First-principles data

| Compound | Case | Method | Remark | Average length of the stretching bonds [Å] |
|---|---|---|---|---|
| α-cristobalite SiO2(101) with 4.9 single silanols per nm² | band of the O-H stretch of OH bonded to Si (one mode per cell) at the reacting site after the step O-H* + SiMe3(NMe2) → O-SiMe3* + HNMe2, 1.6 nm² cell | HSE06-D3(BJ) | the product may have lower forms | 0.958 |
| NH2/NH-terminated β-Si3N4(10-10) (4.5 NH2 nm⁻², 4.5 NH nm⁻²) | band of the symmetric N-H stretch of weakly hydrogen-bonded NH2 bonded to Si (one mode per cell) at the reacting site after the step N-H* + Hf(NMe2)4 → N-Hf(NMe2)3* + HNMe2, 1.3 nm² cell | rev-vdW-DF2 | the product may have lower forms | 1.027 |
| HfO2 (amorphous, surface OH: 6.7 nm⁻²) | band of the O-H stretch of OH bonded to two Hf (the higher in wavenumber of 2 such; one mode per cell) at the reacting site after the step O-HfCl3* + H2O → O-HfCl2(OH)* + HCl (earlier: HfCl4 binds at O-H and loses Cl as HCl), 1.2 nm² cell | DFT (PBEsol) | one small patch, and a learned potential made the glass; the product may have lower forms | 0.969 |
| InGaZnO4 (amorphous, surface OH: 6.9 nm⁻²) | band of the Mo-O stretch of O bonded to Ga and Mo (mixed with the Ga-O stretch of O bonded to Ga and Mo; bend of OH bonded to two Zn; one mode per cell) at the reacting site before the step O-MoO2Cl* + H2O → O-MoO2(OH)* + HCl (earlier: MoO2Cl2 binds at O-H and loses Cl as HCl), 1.2 nm² cell | DFT (PBEsol) | one small patch, and a learned potential made the glass | 1.826 |
| hydroxylated α-Al2O3(0001) slab bearing 15.3 bridging OH per square nanometer of surface | band of the O-H stretch of weakly hydrogen-bonded OH bonded to two Al (one mode per cell) at the reacting site after the step O-H* + MoOCl4 → O-MoOCl3* + HCl, 1.4 nm² cell | DFT (PBEsol) | the product may have lower forms | 0.980 |